Computed values

formula; symmetry; case; functional; average surface formation energy [J/m2]; tensile surface stress averaged over both faces and all in-plane directions [N/m]
palladium thallium arsenide Pd5TlAs; #123; (101) surface, Pd termination above Pd and Pd and, on the other side, Pd termination above Pd and TlAs; DFT-r2SCAN; 1.27; 0.7
intermetallic Sc3Ir4Al (011) surface; #47; ScIr termination above ScIr and IrAl and, on the other side, ScIr termination above IrAl; DFT-r2SCAN; 2.47; 3.3